{"compound": "RbGaTe2", "space_group": "C2/c", "method": "r2SCAN+rVV10", "enthalpy of formation [eV atom⁻¹]": -0.81}